Computed values

## low-density a-InGaZnO4 model with ρ = 4.75 g·cm⁻³, O atom (neighbours Ga at 1.81 Å (which has 4 O), Zn at 1.92 Å (4 O), In at 2.12 Å (5 O); 3.58 Å from the defect) at an O vacancy holding one H (charge -1; as H on metal; the missing O was bonded to 2 In and 1 Ga; nearest metals Ga at 1.8 Å, In at 2.2 Å, Zn at 2.7 Å, Ga at 3.0 Å and In at 3.2 Å)
HSE06 on r2SCAN geometries results
remark: such values missed their lab check; a learned potential made the glass; it may ionize in a larger cell; metals trap two of the electrons, and in HSE06 such forms are almost never as stable as charge +1
quadrupole coupling C_Q of ¹⁷O: 4.62 MHz
field-gradient asymmetry η: 0.45